First-principles data

ScNiBe<sub>2</sub> in No. 166, (10-11) facet, without spin polarization / DFT-r2SCAN / workfunction 3.06 eV
Re<sub>3</sub>Al in No. 223, (210) facet / DFT-PBEsol / workfunction 4.74 eV
BaMgSb2 in Pnma, (301) surface / r2SCAN+rVV10 / workfunction 3.10 eV
ZrNbN<sub>2</sub> in No. 166, (10-14) facet / DFT-r2SCAN / workfunction 2.44 eV